{"formula": "rhombohedral AlScN2 (10-10) surface", "sg": "R-3m", "case": "film thickness 3.5 Å", "xc": "PBE", "average distance from each atom to its closest neighbor [Å]": 1.948, "geometric slab thickness excluding atomic radii [Å]": 2.349, "minimum nearest-neighbour distance [Å]": 1.873}
{"formula": "TiNiGe", "sg": "Pnma", "case": "(100) surface, 9.2 Å film", "xc": "LDA", "average distance from each atom to its closest neighbor [Å]": 2.333, "geometric slab thickness excluding atomic radii [Å]": 8.289, "minimum nearest-neighbour distance [Å]": 2.240}
{"formula": "orthorhombic Mo2Ti (010) surface", "sg": "Fmmm", "case": "film thickness 6.9 Å", "xc": "PBE", "average distance from each atom to its closest neighbor [Å]": 2.690, "geometric slab thickness excluding atomic radii [Å]": 4.585, "minimum nearest-neighbour distance [Å]": 2.651}
{"formula": "CoPdGe2", "sg": "Pmn21", "case": "(100) surface, 8.5 Å film", "xc": "PBEsol", "average distance from each atom to its closest neighbor [Å]": 2.342, "geometric slab thickness excluding atomic radii [Å]": 6.742, "minimum nearest-neighbour distance [Å]": 2.260}
{"formula": "monoclinic Sn2SeTe (100) surface", "sg": "C2/m", "case": "film thickness 7.1 Å", "xc": "PBEsol", "average distance from each atom to its closest neighbor [Å]": 2.865, "geometric slab thickness excluding atomic radii [Å]": 6.107, "minimum nearest-neighbour distance [Å]": 2.812}
{"formula": "monoclinic InAl5P3As3 (010) surface", "sg": "Cm", "case": "film thickness 6.0 Å", "xc": "PBEsol", "average distance from each atom to its closest neighbor [Å]": 2.391, "geometric slab thickness excluding atomic radii [Å]": 4.822, "minimum nearest-neighbour distance [Å]": 2.339}
{"formula": "bcc Fe (111) surface", "sg": "Im-3m", "case": "film thickness 8.9 Å", "xc": "PBEsol", "average distance from each atom to its closest neighbor [Å]": 2.355, "geometric slab thickness excluding atomic radii [Å]": 7.862, "minimum nearest-neighbour distance [Å]": 2.318}
{"formula": "ScInO3", "sg": "R3c", "case": "(11-20) surface, 10.8 Å film", "xc": "PBEsol", "average distance from each atom to its closest neighbor [Å]": 2.045, "geometric slab thickness excluding atomic radii [Å]": 10.04, "minimum nearest-neighbour distance [Å]": 1.908}